r²SCAN+rVV10 gives the (10-11) surface of CaAl2Si2-type BaMg2As2 (space group P-3m1) (ending in Mg over As) an outer atoms move out from slab middle (Mg) of -0.41 Å.
r2SCAN meta-GGA predicts that a (20$\bar{2}$1) slab of intermetallic CaPt$_{3}$Ga$_{2}$ (space group No. 191) (top layer half a plane of Ca, then Ga) has an outer atoms move out from slab middle (Ca) of -0.38 Å.